TiTaSi<sub>4</sub> (space group C2/m, #12), (1 1 0) surface plane, 3.4 Å thick layer by r²SCAN (remark: doubtful: it includes the strain energy of another functional's geometry) → E<sub>surf</sub> 2.04 J/m2
Ti<sub>2</sub>InC (space group P6<sub>3</sub>/mmc, #194), (11-20) surface plane, 6.2 Å thick layer by PBE (remark: doubtful: it includes the strain energy of another functional's geometry) → E<sub>surf</sub> 2.26 J/m2
A-type Y<sub>2</sub>O<sub>3</sub> (space group P-3m1, #164), (0001) surface plane, 17.7 Å thick layer by MACE-MPA-0 (machine-learned potential) → E<sub>surf</sub> 0.76 J/m2 [experiment: Y2O3 (cubic, Ia-3): mean surface energy = 1.66 J/m² (surface enthalpy)]
ReGe<sub>2</sub> (space group C2/m, #12), (1 0 0) surface plane, 4.0 Å thick layer by SevenNet-0 (machine-learned potential) (remark: doubtful) → E<sub>surf</sub> 1.13 J/m2
TiVSi4 (space group P2/c), (001) surface, 5.8 Å film by MS2 (remark: doubtful: it includes the strain energy of another functional's geometry) → E<sub>surf</sub> 2.10 J/m2
Li<sub>6</sub>TeO<sub>6</sub> (space group R-3, #148), (10-11) surface plane, 5.0 Å thick layer by PBEsol (remark: doubtful: it includes the strain energy of another functional's geometry) → E<sub>surf</sub> 0.52 J/m2
YSc<sub>4</sub>N<sub>5</sub> (space group Immm, #71), (0 1 0) surface plane, 9.2 Å thick layer by PBE → E<sub>surf</sub> 1.08 J/m2
Pt<sub>3</sub>Au (space group C2/c, #15), (0 0 1) surface plane, 4.6 Å thick layer by PBEsol → E<sub>surf</sub> 1.62 J/m2
FePd (space group R-3m), (11-20) surface, 9.5 Å film by PBEsol (remark: doubtful: it includes the strain energy of another functional's geometry) → E<sub>surf</sub> 2.16 J/m2
monoclinic Ga<sub>2</sub>S<sub>3</sub>, (0 1 0) surface plane, 6.4 Å thick layer by PBE (remark: doubtful: it includes the strain energy of another functional's geometry) → E<sub>surf</sub> 0.38 J/m2
W<sub>6</sub>Mo (space group C2/m, #12), (1 1 0) surface plane, 4.3 Å thick layer by PET-MAD-S 1.6 (machine-learned potential) → E<sub>surf</sub> 3.60 J/m2
TiMg (space group Pm-3m, #221), (1 1 0) surface plane, 11.8 Å thick layer by PW91 (remark: doubtful: it includes the strain energy of another functional's geometry) → E<sub>surf</sub> 1.27 J/m2